{"formula": "Cu1 In1 O6 Si2", "sg": "R3", "case": "+1% equibiaxial strain in (0001)", "xc": "hybrid DFT (HSE06)", "average volume per atom [Å^3/atom]": 9.9}
{"formula": "C8H5IN2O6", "sg": "P-1", "xc": "rVV10", "average volume per atom [Å^3/atom]": 11.9}